Simulation summary

* I41/amd TiO2 (anatase) as a freestanding (112) slab 6 cation layers thick, F substituted for O at 2 F per O, 1 O replaced per 29 Å² on each face: LDA on r²SCAN+rVV10 geometries (remark: not checked against measurements; these methods wrongly put other TiO2 phases below rutile) energy relative to the bulk rutile (P42/mnm) phase and free HF and H2O at 0 K 13.9 meV per cation, bulk energy difference ΔE (parent crystal minus P42/mnm rutile) -35.8 meV per cation